{"formula": "CuNi", "sg": "No. 38", "xc": "PBEsol", "formation energy [eV/atom]": 0.05}
{"formula": "MoN4V3", "sg": "No. 187", "xc": "r2SCAN", "formation energy [eV/atom]": -1.15}
{"formula": "Al5CaRh", "sg": "No. 123", "xc": "HSE06", "formation energy [eV/atom]": -0.54}
{"formula": "ZrPd2Sn", "sg": "P63/mmc", "xc": "r2SCAN", "formation energy [eV/atom]": -0.73}